Simulation summary

Be2SnGeP4 (space group #82) (at a temperature of 300 K) was studied in DFT (r2SCAN), where its frequency at which the normalised accumulated lattice thermal conductivity reaches 50% equals 65 cm-1 and its frequency at which the normalised accumulated lattice thermal conductivity reaches 90% equals 125 cm-1. Within r2SCAN+U, BaMoF5 (space group #15) is found to have a minimum Mo–F interatomic distance of 2.03 Å and a minimum Ba–F interatomic distance of 2.53 Å. Within r2SCAN+rVV10 and r2SCAN, Rb6HgS4 (space group #186) (remark: signs depend on the cell's orientation) is found to have a piezoelectric tensor component e15 of 0.04 C m⁻², a piezoelectric tensor component e31 of 0.15 C m⁻² and a piezoelectric tensor component e33 of -0.39 C m⁻². Within hybrid DFT (HSE06), LiIn(IO3)4 (space group #2) is found to have an ε_∞ of 3.72, a n of 1.93, a double refraction of 0.188, a reflectance R (hν < E_g) of 0.101 and an electronic dipole polarizability of 30.2 Å³ per formula unit.